According to r2SCAN+rVV10, PbPt2O6 in P-31m has a magnetic moment per atom of 0.00 μB/atom.

At the r2SCAN+U level, CsCo2O4 in I-4 shows a computed band gap of 1.25 eV.

According to rev-vdW-DF2, PbIO2Cl in I4mm has a cell volume per atom of 20.3 Å³/atom.

According to PBEsol, Ca2H2S3 in P-3m1 has a mass per unit volume of 2.13 g/cm^3.